1. CoNiCu10 [C2/m, #12]: DFT-r2SCAN magnetic moment 0.16 μB per atom